{"formula": "BiSb3Te6", "sg": "Pm", "case": "temperature: 300, bands: hse06", "xc": "Boltzmann transport with scattering in proportion to the density of states (r2SCAN's bands fitted to HSE06's, with spin-orbit coupling)", "Seebeck coefficient α (no doping, 300 K, 1/τ ∝ DOS) [μV K⁻¹]": -145}